First-principles data

trigonal AgCl2Cu (#156), +3.6% (0001) biaxial strain, out-of-plane dimension fixed; DFT (PBE); lowest optical phonon at the zone centre (negative if imaginary) -35.15 cm⁻¹
lonsdaleite germanium, P = 1.5 GPa; Tersoff (force field); lowest optical phonon at the zone centre (negative if imaginary) 111.4 cm⁻¹
ThTc2Si2 (I4/mmm), -0.8% biaxial strain in the (001) plane; DFT (r2SCAN); lowest optical phonon at the zone centre (negative if imaginary) 79.55 cm⁻¹
hexagonal AlO6ScY2 (#187); MACE-MPA-0 (machine-learned potential); lowest optical phonon at the zone centre (negative if imaginary) 100.4 cm⁻¹